Simulation summary

At the LDA level, m-phase ZrO₂ (P21/c) containing magnesium at 3.12% and tantalum at 6.25% of all cations (σ = 0, single SQS configuration, Zr₂₉Ta₂MgO₆₄) (remark: not checked against measurements) shows a minimum pseudocubic lattice parameter of 5.069 Å, an intermediate pseudocubic lattice constant of 5.165 Å and a maximum pseudocubic lattice parameter of 5.231 Å.
At the GGA-PBEsol level, chromium-doped Hf₀.₅Zr₀.₅O₂, antipolar orthorhombic phase (Pbca), 12.5% of cation sites doped, 3.12% of oxygen sites vacant as compensation (σ = 0, single SQS configuration, Hf₁₄Zr₁₄Cr₄O₆₂) (remark: not checked against measurements) shows a minimum pseudocubic lattice parameter of 5.001 Å, an intermediate pseudocubic lattice constant of 5.024 Å and a maximum pseudocubic lattice parameter of 5.180 Å.
According to LDA, barium-doped HfO₂, antipolar orthorhombic phase (Pbca), 6.25% of cation sites doped, 3.12% of oxygen sites vacant as compensation (-2% biaxial strain relative to the polar phase's (001) plane, lowest-energy orientation for this phase, one Hf₃₀Ba₂O₆₂ SQS cell) (remark: not checked against measurements) has a minimum pseudocubic lattice parameter of 4.873 Å, an intermediate pseudocubic lattice constant of 5.121 Å and a maximum pseudocubic lattice parameter of 5.228 Å.
At the HSE level, Hf₀.₅Zr₀.₅O₂ in the tetragonal P42/nmc phase with 6.25% calcium and 12.5% tantalum substitution on the cation sublattice (σ = 0, single SQS configuration, Hf₁₃Zr₁₃Ta₄Ca₂O₆₄) (remark: not checked against measurements; the tetragonal cell is distorted, and is tetragonal only on average) shows a minimum pseudocubic lattice parameter of 5.077 Å, an intermediate pseudocubic lattice constant of 5.098 Å and a maximum pseudocubic lattice parameter of 5.303 Å.
At the r²SCAN+rVV10 level, Li-doped tetragonal (P42/nmc) HfO₂ with Li on 6.25% of cation sites and compensating vacancies on 4.69% of O sites (σ = 0, single SQS configuration, Hf₃₀Li₂O₆₁) (remark: not checked against measurements; the tetragonal cell is distorted, and is tetragonal only on average) shows a minimum pseudocubic lattice parameter of 5.074 Å, an intermediate pseudocubic lattice constant of 5.087 Å and a maximum pseudocubic lattice parameter of 5.097 Å.
According to GGA-PBEsol, tetragonal (P42/nmc) ZrO2 with Se on 3.12% of the anion sites (stress-free, Zr32O62Se2 cell) (remark: not checked against measurements; the tetragonal cell is distorted, and is tetragonal only on average) has a minimum pseudocubic lattice parameter of 5.130 Å, an intermediate pseudocubic lattice constant of 5.145 Å and a maximum pseudocubic lattice parameter of 5.277 Å.
According to GGA-PBEsol, (Mg,Nb)-codoped HfO₂ in the non-polar Pbcn phase, with Mg on 6.25% and Nb on 12.5% of cation sites (σ = 0, single SQS configuration, Hf₂₆Nb₄Mg₂O₆₄) (remark: not checked against measurements) has a minimum pseudocubic lattice parameter of 4.891 Å, an intermediate pseudocubic lattice constant of 5.164 Å and a maximum pseudocubic lattice parameter of 5.670 Å.
According to r²SCAN, scandium-doped ZrO₂, antipolar orthorhombic phase (Pbca), 12.5% of cation sites doped, 3.12% of oxygen sites vacant as compensation (0% biaxial strain relative to the polar phase's (111) plane, lowest-energy orientation for this phase, one Zr₂₈Sc₄O₆₂ SQS cell) (remark: not checked against measurements) has a minimum pseudocubic lattice parameter of 5.051 Å, an intermediate pseudocubic lattice constant of 5.121 Å and a maximum pseudocubic lattice parameter of 5.243 Å.
At the r²SCAN level, In-substituted polar orthorhombic ZrO₂ with In on 6.25% of cation sites and 1.56% of the O sites vacant to compensate it (-2% biaxial strain relative to the polar phase's (111) plane, lowest-energy orientation for this phase, one Zr₃₀In₂O₆₃ SQS cell) (remark: not checked against measurements) shows a minimum pseudocubic lattice parameter of 5.055 Å, an intermediate pseudocubic lattice constant of 5.076 Å and a maximum pseudocubic lattice parameter of 5.247 Å.
At the r²SCAN level, cerium-doped ZrO₂, antipolar orthorhombic phase (Pbca), dopant concentration 12.5% of cation sites (-2% biaxial strain relative to the polar phase's (111) plane, lowest-energy orientation for this phase, one Zr₂₈Ce₄O₆₄ SQS cell) (remark: not checked against measurements) shows a minimum pseudocubic lattice parameter of 5.077 Å, an intermediate pseudocubic lattice constant of 5.125 Å and a maximum pseudocubic lattice parameter of 5.267 Å.
According to LDA, europium-doped HfO₂, antipolar orthorhombic phase (Pbca), 18.8% of cation sites doped, 4.69% of oxygen sites vacant as compensation (σ = 0, single SQS configuration, Hf₂₆Eu₆O₆₁) (remark: not checked against measurements; a more distorted form of the stress-free antipolar phase is lower) has a minimum pseudocubic lattice parameter of 5.061 Å, an intermediate pseudocubic lattice constant of 5.089 Å and a maximum pseudocubic lattice parameter of 5.180 Å.
According to LDA, orthorhombic antipolar ZrO₂ (space group No. 61, Pbca) containing aluminum on 6.25% and tantalum on 6.25% of its cation sites (+2% biaxial strain relative to the polar phase's (001) plane, lowest-energy orientation for this phase, one Zr₂₈Al₂Ta₂O₆₄ SQS cell) (remark: not checked against measurements) has a minimum pseudocubic lattice parameter of 4.864 Å, an intermediate pseudocubic lattice constant of 5.076 Å and a maximum pseudocubic lattice parameter of 5.312 Å.
At the GGA-PBEsol level, monoclinic (P21/c) HfO2 with Al on 6.25% of the cation sites and W on 3.12% of the cation sites (stress-free, one quasi-random Hf29Al2WO64 cell) (remark: not checked against measurements) shows a minimum pseudocubic lattice parameter of 5.073 Å, an intermediate pseudocubic lattice constant of 5.130 Å and a maximum pseudocubic lattice parameter of 5.278 Å.
According to r²SCAN, orthorhombic antipolar ZrO₂ (space group No. 61, Pbca) containing strontium on 3.12% and molybdenum on 3.12% of its cation sites (σ = 0, single SQS configuration, Zr₃₀SrMoO₆₄) (remark: not checked against measurements) has a minimum pseudocubic lattice parameter of 5.057 Å, an intermediate pseudocubic lattice constant of 5.112 Å and a maximum pseudocubic lattice parameter of 5.275 Å.
At the GGA-PBEsol level, polar orthorhombic (Pca21) ZrO2 with uncompensated vacancies on 3.12% of the O sites (clamped to the polar phase's (111) plane at +2% biaxial strain, in its own lowest orientation, Zr32O62 cell) (remark: not checked against measurements) shows a minimum pseudocubic lattice parameter of 5.086 Å, an intermediate pseudocubic lattice constant of 5.090 Å and a maximum pseudocubic lattice parameter of 5.298 Å.
At the HSE level, monoclinic (P21/c) Hf0.5Zr0.5O2 with Al on 6.25% of the cation sites and F on 3.12% of the anion sites (stress-free, one quasi-random Hf15Zr15Al2O62F2 cell) (remark: not checked against measurements) shows a minimum pseudocubic lattice parameter of 5.125 Å, an intermediate pseudocubic lattice constant of 5.144 Å and a maximum pseudocubic lattice parameter of 5.326 Å.
According to r²SCAN, baddeleyite-type (P21/c) HfO₂ with Sr substituting 3.12% of the cations, dopant-compensating vacancies on 1.56% of the O sites and additional uncompensated vacancies on 1.56% of the O sites (σ = 0, single SQS configuration, Hf₃₁SrO₆₂) (remark: not checked against measurements) has a minimum pseudocubic lattice parameter of 5.117 Å, an intermediate pseudocubic lattice constant of 5.195 Å and a maximum pseudocubic lattice parameter of 5.293 Å.
According to r²SCAN, 6.25 cat% La-doped t-HfO₂ (P42/nmc) with charge-compensating vacancies on 1.56% of the oxygen sites and dopants filling, one after another, neighboring cation layers normal to the polar-phase b axis (no applied stress or strain, modeled with a Hf₃₀La₂O₆₃ cell) (remark: not checked against measurements; the tetragonal cell is distorted, and is tetragonal only on average) has a minimum pseudocubic lattice parameter of 5.121 Å, an intermediate pseudocubic lattice constant of 5.138 Å and a maximum pseudocubic lattice parameter of 5.166 Å.
At the r²SCAN+rVV10 level, barium-doped Hf₀.₅Zr₀.₅O₂, antipolar orthorhombic phase (Pbca), 3.12% of cation sites doped, 1.56% of oxygen sites vacant as compensation (-2% biaxial strain relative to the polar phase's (111) plane, lowest-energy orientation for this phase, one Zr₁₆Hf₁₅BaO₆₃ SQS cell) (remark: not checked against measurements) shows a minimum pseudocubic lattice parameter of 4.989 Å, an intermediate pseudocubic lattice constant of 5.067 Å and a maximum pseudocubic lattice parameter of 5.224 Å.
At the r²SCAN+rVV10 level, gadolinium-doped Hf₀.₅Zr₀.₅O₂, antipolar orthorhombic phase (Pbca), 12.5% of cation sites doped, 3.12% of oxygen sites vacant as compensation (+2% biaxial strain relative to the polar phase's (111) plane, lowest-energy orientation for this phase, one Hf₁₄Zr₁₄Gd₄O₆₂ SQS cell) (remark: not checked against measurements) shows a minimum pseudocubic lattice parameter of 5.119 Å, an intermediate pseudocubic lattice constant of 5.175 Å and a maximum pseudocubic lattice parameter of 5.283 Å.
According to GGA-PBEsol, gallium-doped Hf₀.₅Zr₀.₅O₂, antipolar orthorhombic phase (Pbca), 12.5% of cation sites doped, 3.12% of oxygen sites vacant as compensation (+2% biaxial strain relative to the polar phase's (111) plane, lowest-energy orientation for this phase, one Hf₁₄Zr₁₄Ga₄O₆₂ SQS cell) (remark: not checked against measurements) has a minimum pseudocubic lattice parameter of 5.032 Å, an intermediate pseudocubic lattice constant of 5.085 Å and a maximum pseudocubic lattice parameter of 5.264 Å.
At the GGA-PBEsol level, beryllium-doped HfO₂, antipolar orthorhombic phase (Pbca), 3.12% of cation sites doped, 1.56% of oxygen sites vacant as compensation (+2% biaxial strain relative to the polar phase's (001) plane, lowest-energy orientation for this phase, one Hf₃₁BeO₆₃ SQS cell) (remark: not checked against measurements) shows a minimum pseudocubic lattice parameter of 4.917 Å, an intermediate pseudocubic lattice constant of 5.133 Å and a maximum pseudocubic lattice parameter of 5.334 Å.
At the r²SCAN+rVV10 level, non-polar orthorhombic (Pbcn) HfO2 with Gd on 12.5% of the cation sites and F on 6.25% of the anion sites (stress-free, one quasi-random Hf28Gd4O60F4 cell) (remark: not checked against measurements) shows a minimum pseudocubic lattice parameter of 5.025 Å, an intermediate pseudocubic lattice constant of 5.192 Å and a maximum pseudocubic lattice parameter of 5.569 Å.
According to r²SCAN, m-phase Hf₀.₅Zr₀.₅O₂ (P21/c) containing aluminum at 9.38% and vanadium at 9.38% of all cations (σ = 0, single SQS configuration, Hf₁₃Zr₁₃Al₃V₃O₆₄) (remark: not checked against measurements) has a minimum pseudocubic lattice parameter of 5.073 Å, an intermediate pseudocubic lattice constant of 5.089 Å and a maximum pseudocubic lattice parameter of 5.359 Å.